Computed values

When a thin film exposing the (100) face of VO2 (~9 Å thick, outermost O replaced by S) is calculated with DFT-PBE, the average nearest-neighbor distance ⟨dNN⟩ is 1.918 Å, the height difference Δz between the highest and lowest atoms is 9.926 Å and the distance from a substituted site to the nearest host atom in the film is 2.263 Å.
When the SnGeS2 (010) surface (Cm) (5.9 Å thick) is calculated with DFT-PBEsol, the average nearest-neighbor distance ⟨dNN⟩ is 2.426 Å, the film thickness (nucleus to nucleus) is 3.913 Å and the smallest interatomic separation is 2.194 Å.
When the TiRuO4 (100) surface (Cmmm) (9.7 Å thick) is calculated with DFT-PBEsol, the average nearest-neighbor distance ⟨dNN⟩ is 1.904 Å, the film thickness (nucleus to nucleus) is 8.834 Å and the smallest interatomic separation is 1.836 Å.
When the CoNiCu2Al6 (11-20) surface (P3m1) (6.1 Å thick) is calculated with DFT-PBEsol, the average nearest-neighbor distance ⟨dNN⟩ is 2.394 Å, the film thickness (nucleus to nucleus) is 4.178 Å and the smallest interatomic separation is 2.300 Å.
When a (110) film of FeRh (about 11 Å thick, with In for the outermost Fe) is calculated with DFT-PBE, the average nearest-neighbor distance ⟨dNN⟩ is 2.575 Å, the height difference Δz between the highest and lowest atoms is 9.571 Å and the distance from a substituted site to the nearest host atom in the film is 2.685 Å.
When the HfZrO4 (110) surface (I4_1/a) (5.4 Å thick) is calculated with DFT-PBE, the average nearest-neighbor distance ⟨dNN⟩ is 2.064 Å, the film thickness (nucleus to nucleus) is 4.785 Å and the smallest interatomic separation is 1.953 Å.
When the hexagonal close-packed Tc (10-10) surface (7.1 Å thick) is calculated with DFT-PBEsol, the average nearest-neighbor distance ⟨dNN⟩ is 2.638 Å, the film thickness (nucleus to nucleus) is 5.305 Å and the smallest interatomic separation is 2.626 Å.
We ran DFT-r2SCAN on the InAl2AsSb2 (010) surface (Cm) (4.4 Å thick) and found that its average nearest-neighbor distance ⟨dNN⟩ is 2.519 Å, its film thickness (nucleus to nucleus) is 2.949 Å and its smallest interatomic separation is 2.389 Å.